Computed values

## Zr3Os2Pt in P-3m1
DFT (r2SCAN) results
spectral width of the hyperbolic region: 0.00 eV
chroma in the L*a*b* color space: 4
L* colour parameter: 73
CIELAB red–green component: 3
color coordinate b*: -4
smallest eigenvalue of the plasma frequency tensor: 4.10 eV

## CaNiIn₂ intermetallic in Cmcm
DFT (r2SCAN) results
spectral width of the hyperbolic region: 0.00 eV
chroma in the L*a*b* color space: 3
L* colour parameter: 77
CIELAB red–green component: 0.00
color coordinate b*: -3
smallest eigenvalue of the plasma frequency tensor: 3.68 eV

## Bi₂Ti₂S₅ (bismuth titanium sulfide) in P3̄m1
r2SCAN+D4 results
spectral width of the hyperbolic region: 0.03 eV
chroma in the L*a*b* color space: 4
L* colour parameter: 77
CIELAB red–green component: -4
color coordinate b*: 2
smallest eigenvalue of the plasma frequency tensor: 0.98 eV

## Mg₃In intermetallic in P6₃/mmc
DFT (r2SCAN) results
spectral width of the hyperbolic region: 0.00 eV
chroma in the L*a*b* color space: 2
L* colour parameter: 93
CIELAB red–green component: 0.00
color coordinate b*: -2
smallest eigenvalue of the plasma frequency tensor: 6.81 eV